With r2SCAN+rVV10, we obtain for elpasolite Cs₂KGdCl₆ a fully spin-polarised energy range at the top of the valence band of 0.00 eV and an opposite-spin conduction band edge above the CBM of 0.95 eV.
Calculations on BaAgSb₂ [P4/nmm, #129] with r2SCAN+rVV10 yield a bare intraband plasma frequency ħω_p of 3.86 eV, a lowest principal unscreened plasma frequency of 1.03 eV, a first (lowest) plasmon energy of 11.65 eV, a solar absorptance αs (opaque) of 46 %, a T_lum (film thickness 10 nm) of 68 % and a width of the energy range where the principal components of Re ε differ in sign of 1.12 eV.
With DFT (r2SCAN), we obtain for Mg₅WRh₆ [Immm, #71] an Im ε_inter at ħω = 3 eV of 17 and an Im ε_inter at ħω = 5 eV of 7.3.
With r2SCAN+rVV10, we obtain for MgSnTe₂ [R3̄m, #166] an Im ε_inter at ħω = 0.5 eV of 0.00, an Im ε_inter at ħω = 0.75 eV of 0.00, an Im ε_inter at ħω = 1 eV of 0.04, an Im ε_inter at ħω = 1.25 eV of 0.29, an Im ε_inter at ħω = 1.5 eV of 1.3 and an Im ε_inter at ħω = 2 eV of 12.
Calculations on Al₂SeSCl₂ [Cm, #8] with r2SCAN + SOC yield an electronic band gap at the r2SCAN+SOC level of 4.01 eV.
Calculations on GaSn₂ [C2/m, #12] with DFT (r2SCAN) yield an Im ε_inter at ħω = 3 eV of 9.7 and an Im ε_inter at ħω = 5 eV of 1.8.
Calculations on Mn₂VF₆ [P4₂/mnm, #136] with hybrid DFT (HSE06) yield a theoretical energy gap of 3.04 eV.
Calculations on GdSb₂ [Cmce, #64] with r2SCAN+rVV10 yield a density of states at the Fermi energy including spin-orbit interaction of 0.24 per eV per atom.
Calculations on Ga4Al2Bi [C2/m] with DFT (r2SCAN) yield a real part of the dielectric constant at a wavelength of 633 nm of -45 and an imaginary part of the dielectric function at 633 nm of 29.
Calculations on Cs₃Fe₂S₄ [Pnma, #62] with r2SCAN+rVV10 yield a pressure coefficient of the band gap dE_g/dP of 2.7 meV/GPa, a theoretical V(dE_g/dV) of -0.07 eV, a theoretical volume deformation potential of the minimum direct band gap of -0.22 eV, a slope of ln(magnetic moment) vs. ln(volume) of 0.10 and an incompressibility K of 25.6 GPa.
Calculations on CaCo₂Mn₄O₁₂ [P1, #1] with r2SCAN+U+rVV10 yield an average atomic basin volume of calcium from Bader analysis of 12.9 Å^3, an average atomic basin volume of cobalt from Bader analysis of 7.3 Å^3, an average atomic basin volume of manganese from Bader analysis of 6.7 Å^3 and an average atomic basin volume of oxygen from Bader analysis of 12.6 Å^3.
With r2SCAN+rVV10, we obtain for Na2Ag2ThSe4 [C2/m] an effective mass of electrons along the crystallographic b axis of 0.31 m₀, an electron effective mass me* at 6° to [101̄] of 0.44 m₀ and an electron m* at 27° relative to the a–b plane normal of 0.82 m₀.